Computed values

rev-vdW-DF2 predicts that SiHMe3 adsorbed on bare TiN(111), ending in Ti (coverage 1.08 per nm², intact) (remark: at best metastable, as a reacted form is lower in r2SCAN+rVV10) has a shortest bond from adsorbate H to surface Ti of 2.05 Å.

RPBE predicts that H2 on the bare titanium (0001) surface (coverage 0.84 per nm², intact) (remark: the slab's magnetism is unchecked; at best metastable, as a reacted form is lower in r2SCAN+rVV10) has a shortest bond from adsorbate H to surface Ti of 2.01 Å.

rev-vdW-DF2 predicts that atomic H adsorbed on Si/Ti-terminated C54-TiSi2(131) (axes a < b < c) has a shortest bond from adsorbate H to surface Ti of 1.89 Å.